{"compound": "Nb6AlSnC2", "space_group": "Fm-3m", "method": "PBEsol+DMFT", "calculated bandgap energy [eV]": 0.00}